DFT results

With r²SCAN+rVV10//rev-vdW-DF2, we obtain for the SiCl4 adsorbate on (021)-oriented C49 TiSi2 terminated by its Si plane (lattice constants a < c < b) (remark: the same calculation in rev-vdW-DF2 missed its lab check on binding energies) a free energy of adsorption with harmonic vibrational contributions at 200 °C and 10 Pa of 0.81 eV, a free energy of adsorption with harmonic vibrational contributions at 300 °C and 10 Pa of 1.04 eV and a free energy of adsorption with harmonic vibrational contributions at 400 °C and 10 Pa of 1.27 eV.
Calculations on a C atom (bonded to 3 H and N; one of 2 alike) of intact adsorbed HNMe2 on amorphous InGaZnO4 with 6.9 OH groups/nm² (surface coverage 0.86 nm⁻²) with r²SCAN ΔSCF on r²SCAN+rVV10 geometries (remark: its lab check passed, but had no case like this; one small patch, and a learned potential made the glass; the surface is metastable, as it has a lower form) yield an EB(C 1s) (adsorbate-free surface E_vac = 0, calibrated to one experimental line) of 291.00 eV.
With LDA, we obtain for Pca2₁ HfO2 with 3.12% Ni on cation sites, compensated by vacancies on 1.56% of O sites (fully relaxed (zero stress), one Hf31NiO63 SQS realization, single ferroelectric domain, Voigt axes 1 ∥ long lattice vector and 3 ∥ P counted from fluorite) (remark: not checked against measurements) a stiffness tensor element c44 of 89 GPa, a stiffness tensor element c55 of 93 GPa and a stiffness tensor element c66 of 130 GPa.
With r²SCAN+rVV10, we obtain for the antipolar Pbca phase of Hf0.5Zr0.5O2 with Ga and Ta substituted on 12.5% and 12.5% of the cation sites, respectively (0 GPa, Hf12Zr12Ga4Ta4O64 quasirandom supercell, single configuration) a V per cation of 32.32 Å^3.
Calculations on the decomposition of surface-bound SiCl2 to surface-bound SiCl and Cl on Mo(110) with 14.3 coadsorbed Si atoms per nm² (slab cell with a surface area of 1.12 nm²) with harmonic transition-state theory on RPBE//rev-vdW-DF2 yield a log10 of the reverse reaction rate per site in s⁻¹ at unit coverages and 300 °C of 6.1 and a log10 of the reaction probability per gas-surface collision at 300 °C of -0.5.
With HSE06, we obtain for interstitial O2 in amorphous Ga-Zn-O (Ga:Zn = 2:1) (at a site beside a void where it rests at charge 0 as a triplet O2 molecule, with O bonded to Zn at 2.34 Å, Zn at 2.48 Å, and O bonded to Zn at 2.37 Å) (remark: a learned potential made the glass; not checked against measurements, and a related check on crystals missed; one site in one model; includes a lasting rearrangement of the glass) an effective Hubbard correlation energy U of the defect of 0.85 eV.
Calculations on gaseous ZrCl2I⁺ (singlet, cation of: dichloroiodozirconium) with ωB97X-D3(BJ) yield a Hirshfeld charge on Zr of 0.93 e, a Hirshfeld atomic charge of each Cl of -0.03 e and a Hirshfeld charge on I of 0.13 e.
With optB88-vdW//rev-vdW-DF2, we obtain for RhCl(PF3)2/Rh(211) (remark: the same calculation in rev-vdW-DF2 missed its lab check on binding energies; a bond is so stretched that an adsorbate may be little more than its pieces; some starts fell apart, so it may be short-lived) a free energy of adsorption with harmonic vibrational contributions at 200 °C and 10 Pa of -2.85 eV, a free energy of adsorption with harmonic vibrational contributions at 300 °C and 10 Pa of -2.57 eV and a free energy of adsorption with harmonic vibrational contributions at 400 °C and 10 Pa of -2.30 eV.
Calculations on a pseudomorphic Zn film on Cu(110) with PBEsol (remark: the same calculation in r2SCAN+rVV10 missed its lab check on wetting) yield a formation energy per atom of monolayer 1 relative to the unstrained bulk metal (negative = wetting) of -0.52 eV, a differential formation energy per atom of monolayer 2 (reference: unstrained bulk metal) of -0.01 eV, a differential formation energy per atom of monolayer 3 (reference: unstrained bulk metal) of -0.04 eV, a formation energy of the first monolayer per unit area, from the bulk metal and the bare substrate of -0.93 J/m^2, a monolayer binding energy per adatom, relative to atoms in vacuum, for the first ML (> 0 if bound) of 2.10 eV and a burial energy per atom of the first monolayer, below the substrate's top layer of 0.24 eV.
With ωB97M(2)//PBE0-D3(BJ), we obtain for the gas-phase reaction SiCl3CH3 → SiCl2CH2 + HCl a 298 K enthalpy of reaction of 344.5 kJ/mol.
Calculations on polar orthorhombic (Pca21) ZrO2 with In on 3.12% of the cation sites and Ta on 3.12% of the cation sites (zero pressure, single Zr30InTaO64 SQS realization, uniform (no nucleation or domain walls) switching via Pbcm with through-plane O displacement past the cations) with r²SCAN+rVV10 yield a mean anion travel with respect to the cation sublattice of 0.697 Å and an effective charge per anion over the polarisation reversal path of -2.03 e.
With scalar-relativistic MP2, we obtain for a free pair of neutral lead and bismuth atoms (lowest state found, head-on (180° c.m. scattering), c.m. energies) (remark: not checked against measurements) a minimum interatomic separation R_min in a collision at 300 eV of 1.094 Å.